Calculated properties

Formula & Space group & System & Theory & Remark & Result \\
\hline
gaseous RhMeCl2⁺ & - & doublet, cation of: dichloro(methyl)rhodium & ωB97X-D3(BJ) & a ground state's spin is unsure & lowest integrated spin density on a single Cl atom (Hirshfeld partitioning) 0.10; highest Hirshfeld-partitioned spin population at a single Cl center 0.22 \\
hydroxylated α-Al2O3(0001), with 15.3 bridging OH per nm² & - & C atom (in C2H5Zn; bonded to 3 H and C) of the adsorbed product of the step O-H* + ZnEt2 → O-ZnEt* + C2H6, coverage 0.73 per nm² & HSE06 ΔSCF on r²SCAN+rVV10 geometries & not checked against measurements; the product may have lower forms & core-level C 1s binding-energy shift (relative to C bonded to 3 H and C in gaseous ZnEt2) -1.38 eV \\
gas-phase reaction Se(vinyl)2 → Se(vinyl) + vinyl & - & - & a collision-limit estimate on r²SCAN-D4//PBE0-D3(BJ) & not checked against measurements & log10 of an upper bound on the high-pressure rate constant in s⁻¹ at 200 °C -12.2; log10 of an upper bound on the high-pressure rate constant in s⁻¹ at 300 °C -6.7; log10 of an upper bound on the high-pressure rate constant in s⁻¹ at 400 °C -2.9 \\
bare rutile TiO2(110) & - & reaction Ti(hfac)2* + Hhfac(g) → Ti(hfac)3* + H* (on O) at a top Ti atom (originally bonded to 5 O), 1.15 nm² cell & HSE06-D3(BJ)//r²SCAN+rVV10 & not checked against measurements; a state may be metastable; crowded by its periodic images; sensitive to the slab's thickness & energy of reaction for ligand uptake -0.34 eV \\
zinc-blende boron monoarsenide & - & Se replacing As, charge +1, no free-carrier scattering, 1e20 defects/cm³ & PBEsol (partly with r²SCAN force constants) + T-matrix and Boltzmann transport & the same calculation in r2SCAN missed its lab check on dopants that give free carriers & phononic thermal conductivity k$_{ph}$ at 200 K 1050 W m⁻¹ K⁻¹; phononic thermal conductivity k$_{ph}$ at 400 K 557 W m⁻¹ K⁻¹; phononic thermal conductivity k$_{ph}$ at 600 K 327 W m⁻¹ K⁻¹ \\
amorphous In-Ga-Zn oxide (In:Ga:Zn = 1:3:6) & - & O atom (neighbours Ga at 1.90 Å (which has 3 O), Ga at 1.90 Å (4 O), Zn at 2.01 Å (4 O); 2.37 Å from the defect) at an O vacancy (charge 0; the missing O was bonded to 1 Ga and 3 Zn; nearest metals Zn at 2.1 Å, Zn at 2.1 Å, Zn at 2.5 Å, Ga at 2.6 Å and Ga at 3.1 Å) & r²SCAN with half a core hole & such values missed their lab check; a learned potential made the glass & oxygen K-edge absorption threshold shift ΔE relative to the same atom in the absence of the defect 0.06 eV; change in oxygen K-edge X-ray absorption centroid energy from that of the same atom without the defect -0.27 eV \\
Ca-substituted perovskite SrHfO$_{3}$ (2 Ca on Sr sites per 8 formula units) & - & one quasi-random cell, stress-free, space group P21/m & r²SCAN+rVV10 & not checked against measurements & avg. bond distance for Ca 2.524 angstrom; minimum Ca bond distance d$_{min}$ 2.397 angstrom; Ca effective coordination number 6.7; largest Ca displacement magnitude u$_{max}$ from ideal positions 0.25 angstrom; avg. bond distance for Sr 2.646 angstrom; minimum Sr bond distance d$_{min}$ 2.474 angstrom \\
amorphous-phase HfO$_{2}$, θ(F) = 6.7 nm⁻² & - & reaction HfH4* → Hf vacancy + HfH4(g) at a top Hf atom (originally bonded to 5 F and 1 O), 1.19 nm² cell & rev-vdW-DF2//r²SCAN+rVV10 & not checked against measurements; one patch of a glass that a learned potential made; the surface is metastable, as it has a lower form & ΔE$_{des}$ of the etch product 4.77 eV \\
single-layer WSe$_{2}$ on CaC sites between a lower MoSe$_{2}$ layer on AbA sites and an upper MoSe$_{2}$ layer on AcA sites & - & sites lettered from the bottom, anions in capitals, strained to a common lattice & HSE06 on r²SCAN+rVV10 geometries & not checked against measurements & absolute Γ-point VBM position (referenced to the vacuum above) -5.371 eV; contribution of layer 1 from the bottom to the valence band maximum 20 %; contribution of layer 2 from the bottom to the valence band maximum 65 %; contribution of layer 3 from the bottom to the valence band maximum 16 %; K-point conduction-band minimum (CBM) measured from the upper-surface vacuum level -3.809 eV; fraction of the CBM probability density in layer 1 from the bottom 0.00 % \\
SiGe (F-43m) with Sb on 1.56% of the Si sites (3.7×10²⁰ cm⁻³) & - & ordered alloy, periodic array of neutral dopants, at the undoped r2SCAN lattice, no spin-orbit coupling & r2SCAN meta-GGA & the same calculation in HSE06 missed its lab check & theoretical energy gap change due to doping, between the band edges of host character -0.011 eV \\
Si dangling bond back-bonded to two N and one O near the Si$_{4}$O$_{5}$N$_{2}$/Si(001) interface & - & 4.1 Å into the amorphous Si4O5N2 from interface 1, total charge 0, reaction: Si-H + H2O → Si-OH + H2 & r²SCAN+rVV10 & one path at one site in one model; an end point may not be fully relaxed; more than one step, with one saddle converged; not checked against measurements & forward reaction barrier 0.04 eV; reverse barrier 1.95 eV \\
HCl on Si-terminated tetragonal WSi$_{2}$(112) & - & - & rev-vdW-DF2 & this method missed its lab check & adsorption energy E$_{ads}$ (negative = bound) -0.27 eV \\
gas-phase DEA reaction HNSi + e⁻ → SiN⁻ + H & - & parent molecule: iminosilylene & B2GP-PLYP-D3(BJ)//ωB97X-D3(BJ) & not checked against measurements & thermodynamic energy threshold E$_{thr}$ at 0 K 2.39 eV \\
a-InGaZnO (In:Ga:Zn = 4:2:3) & - & In atom (bonded to 5 O; 3.23 Å from the defect) at an O vacancy holding one H (charge +1; as H on metal; the missing O was bonded to 3 In; nearest metals In at 2.1 Å, In at 2.2 Å, In at 2.4 Å, In at 3.1 Å and In at 3.2 Å) & LAK on r²SCAN geometries & such values missed their lab check, which had only other elements; a learned potential made the glass & ¹¹⁵In NMR quadrupolar coupling parameter C_Q -104 MHz \\
tetragonal pentatungsten trisilicide & - & - & r2SCAN meta-GGA & not checked against measurements & ballistic conductance per unit area across the (001) plane 0.427 ×10¹⁵ S/m²; ballistic conductance per unit area across the (100) plane 0.496 ×10¹⁵ S/m²; ballistic conductance per unit area across the (110) plane 0.474 ×10¹⁵ S/m²; ballistic conductance per unit area across the (101) plane 0.455 ×10¹⁵ S/m²; ballistic conductance per unit area across the (111) plane 0.464 ×10¹⁵ S/m²; mean ballistic G/A, averaged over all planes 0.477 ×10¹⁵ S/m² \\
third intermediate in the aqueous cleavage of the Si-O bond of Si(OSiH3)(OH)2-OSiH3 (a cluster model of SiO2) by water (helped by acetic acid) & - & 3 further explicit waters, etchant at 1 mol/L, associative path; at this point: adduct & B3LYP-D4/C-PCM & - & Si–O distance to the leaving group 1.923 angstrom \\
Mo(110), with half a layer of O in threefold hollows (2×1) & - & O atom (bonded to H, and to 3 Mo of the surface) of intact adsorbed OH, coverage 0.89 per nm² & r²SCAN on r²SCAN+rVV10 geometries & - & ground-state Bader charge of O -1.26 e; final-state Bader charge of O, including the core-hole charge -0.85 e; core-hole-induced increase in the adsorbate's Bader electron count (overestimates CT) 0.46 \\
hexagonal Zr$_{5}$CuBi$_{3}$ & P6$_{3}$/mcm & r2SCAN structure & PBEsol + Boltzmann transport with a constant mean free path & the same calculation in r2SCAN missed its lab check; so anisotropic that a polycrystal's value can lie far from the mean & normal Hall coefficient at 295 K (low field along a, negative for n-type conduction) 4.30 ×10⁻¹⁰ m³/C; ordinary part of the weak-field Hall coefficient at 295 K for H//c (R$_{H}$ < 0 if electron-like) -12.5 ×10⁻¹⁰ m³/C; directionally averaged low-field Hall coefficient R$_{0}$ at T = 295 K -1.31 ×10⁻¹⁰ m³/C \\
electron-impact fragmentation of Zr(NH$_{2}$)$_{3}$ gas into the positive ion Zr(NH$_{2}$)$_{2}$⁺ and the negative ion NH$_{2}$⁻ & - & - & B2GP-PLYP-D3(BJ)//ωB97X-D3(BJ) & not checked against measurements & thermodynamic energy threshold E$_{thr}$ at 0 K 9.83 eV \\
alpha-quartz GeO2 & P3121 & B on Ge's site, charge +1, spin 1, about C1 symmetry, nucleus: Ge with 4 O at 1.73 to 1.81 Å, 3.35 Å from the atom with the most spin & HSE06 hybrid DFT & a lower, rearranged state exists & nuclear quadrupole coupling constant C$_{Q}$ of ⁷³Ge -37.1 MHz; EFG asymmetry parameter η 0.52; spin density integrated over the atom's Voronoi cell -0.005 electrons; s contribution to the site's PAW-sphere spin magnetisation -0.003 electrons; site-projected net spin of p character (PAW sphere) -0.007 electrons; d contribution to the site's PAW-sphere spin magnetisation 0.003 electrons \\
isolated neutral Rh–W atom pair & - & lowest electronic state found, head-on collision, by centre-of-mass energy & scalar-relativistic Hartree-Fock & not checked against measurements; lacks spin-orbit coupling, which matters here & r$_{min}$(E = 10 eV) 1.647 angstrom; r$_{min}$(E = 30 eV) 1.414 angstrom; r$_{min}$(E = 100 eV) 1.169 angstrom \\
hexagonal zirconium (Zr) & P6$_{3}$/mmc & glide on (0001) with slip vector 1/3[1-100], under 3% compressive strain along the plane's normal, counting the work against that constant stress & LDA on r²SCAN geometries & not checked against measurements & unstable stacking fault energy γ$_{usf}$ with relaxation only normal to the slip plane 202 mJ/m²; generalized stacking fault energy (GSFE) at the end of the slip path, relaxed only normal to the fault plane 162 mJ/m² \\
diamond cubic Si & Fd-3m & N on Si's site next to Sn on Si's site, charge -1, Cs but nearly C3v symmetry, local vibrational mode: the 2nd highest of 2 & r2SCAN meta-GGA & - & kinetic energy distribution (KED) fraction for the N atom in the defect 0.77; kinetic energy distribution (KED) fraction for one silicon atom 1.84 Å from the defect's nitrogen 0.12; fraction of the mode's kinetic energy on a Si atom 1.83 Å from the defect's N atom (larger fraction of 2 such atoms) 0.05; kinetic energy fraction of the mode localized on the smaller contributor of the 2 Si neighbors at 1.83 Å from the defect N 0.04; vibration angle of the defect's N atom from a ⟨111⟩ direction 20 ° \\
the sublimation 1/2 Ga2(C8H15N2)2(Et)4(s) → GaC12H25N2(g) (C8H15N2 has SMILES CCC(C)N=C1CCC[N-]1) & - & molecular crystal, space group P21/c, 2 formula units per primitive cell, hypothetical packing copied from the Al analogue & rev-vdW-DF2 & this method missed its lab check on differences between like compounds; this functional's sublimation energies depend on the pseudopotentials & electronic sublimation energy (no vibrational corrections) 125.9 kJ/mol; molar enthalpy of sublimation at T = 298 K 120.3 kJ/mol \\
amorphous ZrSiO$_{4}$ network & - & reaction Si-O + H2O → Si-OH + H-O of one molecule with one Si-O bond, at one 1.64 Å bond picked as typical, with the attacked Si bonded to 4 O, and the leaving O to 1 Si and 2 Zr at angles of 113° and 132° to the bond & r²SCAN on r²SCAN+rVV10 geometries & barely checked against measurements; a learned potential made the glass; other bonds change too; probably about 0.2 eV too low, to judge by coupled cluster on molecules; the search is unsure in glasses with a metal; the highest of 3 saddles; the H passes by way of another atom; includes the molecule's move from another atom, where it may react more easily; a higher saddle may lie on the way & activation energy relative to the molecule's lowest-energy state next to the bond 2.09 eV \\
α-SnO & P4/nmm & Y on Sn's site & r²SCAN+rVV10 with HSE06 band edges & a further charge may be stable; this method missed its lab check & most positive stable charge 1 e; lowest thermodynamically stable charge state 0.00 e \\
corundum-type gallia & - & gallium vacancies, charge -3, no free-carrier scattering, averaged over directions & PBEsol (partly with r²SCAN force constants) + T-matrix and Boltzmann transport & the same calculation in r2SCAN missed its lab check on dopants that give free carriers; the defect's scattering is probably a little low; the change in the bonds probably reaches beyond the atoms calculated; a lower structure may have been missed; this charge state may not be the stable one & defect density threshold for 10% suppression of κ$_{ph}$ at T = 300 K 4.3e+19 per cm³; defect density threshold for 50% suppression of κ$_{ph}$ at T = 300 K 7.1e+20 per cm³ \\
the fourth transition state in the aqueous cleavage of the Si-N bond of Si(NH2)2F-NHSiH3 (a cluster model of silicon nitride) by acid hydrolysis with H3O⁺ & - & 3 further explicit waters, etchant at 1 mol/L, associative path; at this point: Si-O forms & B3LYP-D4/C-PCM & - & Si–N distance to the leaving group 1.714 angstrom; imaginary frequency magnitude 35 cm^-1; Si···O distance for the bond being formed 3.000 angstrom; angle of the bond being formed to the leaving-group bond 171 ° \\
hexagonal LaRh$_{6}$Ge$_{4}$ & P-6m2 & r2SCAN structure & PBEsol + Boltzmann transport with a constant relaxation time & the same calculation in r2SCAN missed its lab check on Hall coefficients for a constant mean free path & normal Hall coefficient at 295 K (low field along a, negative for n-type conduction) 3.61 ×10⁻¹⁰ m³/C; ordinary part of the weak-field Hall coefficient at 295 K for H//c (R$_{H}$ < 0 if electron-like) -12.2 ×10⁻¹⁰ m³/C; directionally averaged low-field Hall coefficient R$_{0}$ at T = 295 K -1.68 ×10⁻¹⁰ m³/C \\
As–Br bond scission on electron attachment to gas-phase AsBr giving As⁻ and neutral Br & - & - & PBE0-D3(BJ)//ωB97X-D3(BJ) & not checked against measurements & thermodynamic energy threshold E$_{thr}$ at 0 K 1.95 eV \\
cubic gallium monoarsenide (GaAs) & F-43m & substitutional C on the As site at the (111) extrinsic stacking fault, charge -1 & r²SCAN (VASP) & - & Q$_{Bader}$(C), site nearest the fault plane -1.3 e; closest carbon–gallium contact at the position nearest the plane of the fault 2.050 angstrom; distance of the C atom from its nominal position when occupying the site nearest the fault plane 0.00 angstrom; net atomic charge of C from Bader analysis, far from the fault -1.3 e; shortest C–Ga bond length far from the fault 2.051 angstrom; distance of the C atom from its ideal site in the bulk-like region far from the fault 0.00 angstrom \\
tetragonal CaGa$_{4}$ & I4/mmm & r2SCAN structure & LAK + Boltzmann transport with a constant mean free path & not checked against measurements & transverse Lorentz-force magnetoresistance Δρ/ρ (mean over three axes, B × MFP = 100 T nm) 3.9 %; transverse Lorentz-force magnetoresistance Δρ/ρ (mean over three axes, B × MFP = 1000 T nm) 69 %; longitudinal orbital MR ratio [ρ(B) − ρ(0)]/ρ(0) at Bℓ = 100 T nm, three-axis mean 2.4 %; longitudinal orbital MR ratio [ρ(B) − ρ(0)]/ρ(0) at Bℓ = 1000 T nm, three-axis mean 30 % \\